Computed values

B<sub>2</sub>IrLaRu (space group I-4m2) was studied in PBEsol, where its volume equals 15.3 Å³ per atom.
NaNbTe₂ (space group P6̄m2, hexagonal) was studied in LDA, where its calculated smallest direct gap equals 0.902 eV.
Cu<sub>3</sub>In (space group Pm-3m) was studied in mBEEF, where its density of states within about 0.2 eV of the Fermi level equals 0.277 states/eV per atom and its mean Fermi velocity equals 11.83 10⁵ m/s.
MgCd2Hg2Te5 (space group R3m) was studied in HSE06, where its calculated band gap equals 0.85 eV.
Within vdW-DF2, BiCsLi<sub>4</sub>RbSb (space group Pmm2) is found to have a lowest optical phonon at the zone centre (negative if imaginary) of 37.04 cm⁻¹.
Within PBEsol, AlGaSrZn<sub>2</sub> (space group Imm2) is found to have a longitudinal speed of sound in a polycrystal of 4.676 km/s, a transverse speed of sound in a polycrystal of 2.760 km/s and an elastic Debye temperature of 336.8 K.
Cu<sub>4</sub>LiRh (space group F-43m) was studied in PET-MAD-S 1.6 (machine-learned potential), where its bulk modulus equals 129 GPa.
Within r2SCAN+D3(BJ)-ATM, N<sub>2</sub>TiZr (space group P-6m2) is found to have an energy of formation of -1.86 eV per atom.
Within MS2, AgGaY<sub>2</sub> (space group P4/mmm) is found to have a volume of 23.0 Å³ per atom.
Within PBEsol, SnGe3SeTe3 (space group R3m) is found to have an energy of formation of -0.16 eV per atom.
Within N12, Al<sub>3</sub>AsBi<sub>3</sub>In (space group Pmm2) is found to have a volume of 30.9 Å³ per atom.
Within PBEsol, BiCoZr (space group F-43m) (remark: without LO-TO splitting) is found to have a top optical phonon of 223 cm⁻¹.